DFT results

orthorhombic SrCaMgPSb [No. 36], V_Mg⁰ defect, 30-atom simulation cell, with respect to the elemental phases
functional: PBEsol
remark: doubtful
ΔE_f: 2.72 eV

triclinic TiSn₄S₉Se [No. 1], V_S⁰ defect (site 5 of 9), 30-atom simulation cell, with respect to the elemental phases
functional: rVV10
ΔE_f: 1.54 eV